First-principles data

At the DFT-HSE06 level, the v_{O}-v_{O} complex in m-hafnia (charge +1, spin 1/2, on the O site with 4 Hf at a mean 2.20 Å and the O site with 3 Hf at a mean 2.08 Å, about C1 symmetry, nucleus: Hf with 5 O at 2.03 to 2.23 Å, 3.43 Å from the atom with the most spin) shows a N↑ − N↓ in the atom's Voronoi cell of 0.201 electrons, a p-projected spin magnetization within the atom's PAW sphere of 0.005 electrons and an integrated d spin density inside the atomic PAW sphere of 0.094 electrons. According to DFT (LDA), AlN (wurtzite), Lu content 50% of cation sites (σ = 0, Al24Lu24N48 SQS (one configuration), homogeneous P reversal, wurtzite → h-BN-like → inverted wurtzite) (remark: the same calculation in r2SCAN+rVV10 missed its lab check; real films switch at far lower fields) has an ideal coercive field from the steepest point of the switching energy profile, forward of 9.6 MV/cm and a backward intrinsic coercive field (maximum-slope estimate from the switching path) of 9.0 MV/cm.